DFT results

- interstitial H in amorphous In-Ga-Zn-O with an In:Ga:Zn atomic ratio of 2:3:1, sample #3, 174 atoms: HSE06 + transition-state theory with r2SCAN prefactors (remark: a learned potential made the glass; the activation energy is too high, to judge by measurements) log10(D [cm²/s]) (q = +1, T = 100 °C) -16.4
- interstitial H in amorphous In-Ga-Zn-O with an In:Ga:Zn atomic ratio of 2:1:1, sample #3, 171 atoms: HSE06 (relaxed in HSE06) + transition-state theory with r2SCAN prefactors (remark: a learned potential made the glass; the activation energy is too high, to judge by measurements) log10(D [cm²/s]) (q = +1, T = 100 °C) -17.9, log10(D [cm²/s]) (q = +1, T = 200 °C) -14.2, log10(D [cm²/s]) (q = +1, T = 300 °C) -11.8, log10(D [cm²/s]) (q = +1, T = 400 °C) -10.2
- interstitial H in amorphous Ga-Zn oxide (Ga:Zn = 5:1), 174-atom sample no. 2: HSE06 (relaxed in HSE06) + transition-state theory with r2SCAN prefactors (remark: a learned potential made the glass; the activation energy is too high, to judge by measurements) log10(D [cm²/s]) (q = +1, T = 100 °C) -12.7, log10(D [cm²/s]) (q = +1, T = 200 °C) -10.5, log10(D [cm²/s]) (q = +1, T = 300 °C) -9.2, log10(D [cm²/s]) (q = +1, T = 400 °C) -8.3
- interstitial H in non-crystalline Ga2O3, averaged over samples: HSE06 + transition-state theory with r2SCAN prefactors (remark: a learned potential made the glass; the activation energy is too high, to judge by measurements) log10(D [cm²/s]) (q = +1, T = 100 °C) -18.2, log10(D [cm²/s]) (q = +1, T = 200 °C) -14.7, log10(D [cm²/s]) (q = +1, T = 300 °C) -12.4, log10(D [cm²/s]) (q = +1, T = 400 °C) -10.8
- interstitial H in amorphous In-Ga-Mg-O with an In:Ga:Mg atomic ratio of 1:1:1, sample #1, 154 atoms: HSE06 (relaxed in HSE06) + transition-state theory with r2SCAN prefactors (remark: a learned potential made the glass; the activation energy is too high, to judge by measurements on In-Ga-Zn oxides; corrected for the glass's own relaxation) log10(D [cm²/s]) (q = +1, T = 100 °C) -18.7, log10(D [cm²/s]) (q = +1, T = 200 °C) -14.9, log10(D [cm²/s]) (q = +1, T = 300 °C) -12.4, log10(D [cm²/s]) (q = +1, T = 400 °C) -10.7
- interstitial H in amorphous In-Sn-Zn-O with an In:Sn:Zn atomic ratio of 3:1:2, averaged over samples: r2SCAN + transition-state theory (remark: a learned potential made the glass; the activation energy is too high, to judge by measurements on In-Ga-Zn oxides) log10(D [cm²/s]) (q = +1, T = 100 °C) -16.7, log10(D [cm²/s]) (q = +1, T = 200 °C) -13.6, log10(D [cm²/s]) (q = +1, T = 300 °C) -11.6, log10(D [cm²/s]) (q = +1, T = 400 °C) -10.2
- oxygen vacancy (V_O) in amorphous indium gallium oxide with In:Ga = 1:1, sample #4, 180 atoms: HISS + transition-state theory with r2SCAN prefactors (remark: a learned potential made the glass; not checked against measurements; corrected for the glass's own relaxation) log10(D [cm²/s]) (q = +2, T = 100 °C) -27.8, log10(D [cm²/s]) (q = +2, T = 200 °C) -21.8, log10(D [cm²/s]) (q = +2, T = 300 °C) -17.9